Calculated properties

At the PET-OMat-S (machine-learned potential) level, a neutral Sn-on-Si antisite (site 2 of 9) in SnGe6Si9 in Pm (32-atom cell, from the pure elements) shows an energy of formation of 0.50 eV.

At the MACE-MPA-0+D3(BJ) (machine-learned potential) level, a neutral In vacancy (site 1 of 2) in BaIn2Te4 in P4/nbm (28-atom cell, from the pure elements) shows an energy of formation of 2.46 eV.

At the rev-vdW-DF2 level, the neutral W vacancy in ordered W0.5Mo0.5O2 in P-6m2, #187 (under +2% of biaxial strain in the (0001) plane, 24-atom cell, from the pure elements) shows an energy of formation of 5.09 eV.

At the r2SCAN level, the neutral W vacancy in V2W2CN3 in Fmm2, #42 (24-atom cell, from the pure elements) shows an energy of formation of 2.54 eV.

At the r2SCAN level, the neutral C vacancy in Hf2Rh6C in Fm-3m, #225 (36-atom cell, from the pure elements) shows an energy of formation of 0.49 eV.

At the SOGGA11 level, a neutral In-on-La antisite defect (site 2 of 2) in CaLa3In12 in P4/mmm, #123 (32-atom cell, from the pure elements) (remark: doubtful: it includes the strain energy of another functional's geometry) shows an energy of formation of 2.42 eV.

According to PBEsol, a neutral O vacancy (site 1 of 2) in Mg5NiO6 in C2/m (36-atom cell, from the pure elements) has an energy of formation of 5.87 eV.

At the TM level, a neutral Al-on-W antisite defect in Ti2WAl in Fm-3m, #225 (32-atom cell, from the pure elements) (remark: doubtful: it includes the strain energy of another functional's geometry) shows an energy of formation of -1.31 eV.

At the AM05 level, the neutral Ge vacancy in Sr3NiAl3Ge2 in P31m, #157 (27-atom cell, from the pure elements) (remark: doubtful: it includes the strain energy of another functional's geometry) shows an energy of formation of 0.88 eV.

According to PBEsol, the neutral O vacancy (site 1 of 6) in Sr4Hf3TiO12 in P-1, #2 (40-atom cell, from the pure elements) has an energy of formation of 6.59 eV.

At the PET-OMAD-S (machine-learned potential) level, a neutral Te-on-Be antisite defect in Be2Zn2STe3 in P-4m2, #115 (32-atom cell, from the pure elements) shows an energy of formation of 2.90 eV.

At the MACE-MPA-0 (machine-learned potential) level, a neutral Ge-on-Co antisite defect (5-fold site) in Y2Co3AlGe4 in P-4m2, #115 (30-atom cell, from the pure elements) shows an energy of formation of 0.87 eV.

At the PBEsol level, the neutral Zn vacancy (site 1 of 3) in Ba2Pt3PdZn4 in P-4m2, #115 (30-atom cell, from the pure elements) shows an energy of formation of 1.40 eV.

At the AM05 level, a neutral Mg vacancy (site 2 of 7) in Mg14NiSn in Amm2 (32-atom cell, from the pure elements) (remark: doubtful: it includes the strain energy of another functional's geometry) shows an energy of formation of 0.90 eV.

At the HSE06 level, a neutral Al vacancy (site 2 of 4) in GaAl7As8 in Amm2 (64-atom cell, from the pure elements) (remark: doubtful: it includes the strain energy of another functional's geometry) shows an energy of formation of 4.84 eV.

At the r2SCAN level, the neutral Li vacancy (site 1 of 2) in Li2YScSe4 in P2/m, #10 (32-atom cell, from the pure elements) shows an energy of formation of 3.13 eV.

At the PET-OMat-S (machine-learned potential) level, a neutral S-on-As antisite defect (site 1 of 2) in Sc4As3S in Cmmm, #65 (32-atom cell, from the pure elements) shows an energy of formation of -1.00 eV.

According to r2SCAN+D3(BJ), a neutral Sb-on-Bi antisite defect in Ga2SbBi in P-4m2, #115 (32-atom cell, from the pure elements) (remark: doubtful: it includes the strain energy of another functional's geometry) has an energy of formation of -0.40 eV.

At the r2SCAN level, the neutral Ni vacancy (site 3 of 4) in CrFe2Ni9 in P4/mmm, #123 (48-atom cell, from the pure elements) shows an energy of formation of 1.87 eV.

At the AM05 level, a neutral B interstitial defect in Co2AuSe4 in I41/amd, #141 (28-atom cell, from the pure elements) (remark: doubtful: it includes the strain energy of another functional's geometry) shows an energy of formation of 1.21 eV.

According to HSE06, a neutral Ca vacancy in CaC6 in P63/mmc (42-atom cell, Ca-rich) (remark: doubtful: it includes the strain energy of another functional's geometry) has an energy of formation of 0.46 eV.

At the HSE06 level, a neutral Se-on-S antisite (site 1 of 2) in Zn6S5Se in P31m (36-atom cell, from the pure elements) (remark: doubtful: it includes the strain energy of another functional's geometry) shows an energy of formation of 0.29 eV.

According to LDA, a neutral Mg-on-La antisite defect in MgLaNi2Si2 in P-3m1, #164 (24-atom cell, from the pure elements) (remark: doubtful: it includes the strain energy of another functional's geometry) has an energy of formation of 2.68 eV.

According to r2SCAN, a neutral Ga-on-In antisite defect (next to 1 Ga, 2 Se and 1 Te) in a sheet of In2Ga4Te5Se (36-atom cell, from the pure elements) has an energy of formation of 0.00 eV.

According to HSE06, a neutral Al-on-Mo antisite defect in MoAl2 in Cmcm, #63 (36-atom cell, Al-rich) (remark: doubtful: it includes the strain energy of another functional's geometry) has an energy of formation of 0.42 eV.

According to HSE06, a neutral Mg-on-Cu antisite defect in MgYNiCu in F-43m, #216 (32-atom cell, from the pure elements) (remark: doubtful: it includes the strain energy of another functional's geometry) has an energy of formation of 0.73 eV.

At the r2SCAN level, the neutral Ga vacancy (site 7 of 8) in Ga8P2As3Sb3 in P3m1, #156 (48-atom cell, from the pure elements) shows an energy of formation of 3.82 eV.

At the PET-MAD-S 1.6 (machine-learned potential) level, a neutral Ag vacancy in CaAg4P2 in P42/mnm (28-atom cell, from the pure elements) shows an energy of formation of 0.49 eV.

According to HSE06, a neutral Mg vacancy in Mg3Y3PdCuAl in P3 (27-atom cell, from the pure elements) (remark: doubtful: it includes the strain energy of another functional's geometry) has an energy of formation of 1.70 eV.

According to PBEsol, a neutral F interstitial defect in ordered Sn0.375Si0.625 in Pmm2, #25 (32-atom cell, Si-rich) has an energy of formation of -2.21 eV.

At the r2SCAN level, the neutral Cs vacancy in cubic perovskite cesium cadmium chloride (40-atom cell, from the pure elements) shows an energy of formation of 6.11 eV.

According to WC, a neutral Al-on-Si antisite in Ti3Al3Si2C4 in P-3m1 (48-atom cell, from the pure elements) (remark: doubtful: it includes the strain energy of another functional's geometry) has an energy of formation of 0.36 eV.